Calculated properties

Q: What does DD-r2SCAN give for the indium-vacancy pair (In_Hf–V_O) in monoclinic HfO2 (O site in a shell of 3 Hf, mean radius 2.08 Å, charge states -1 and -2 with net moments of 0 μB and 1 μB respectively) (remark: such barriers missed their lab check, and real ones can be far lower)?
A: The classical electron trapping barrier from configuration-coordinate potential energy curves, defect charge -1 before capture is 0.02 eV and the electron capture barrier from Marcus theory (initial charge state -1) is 0.02 eV.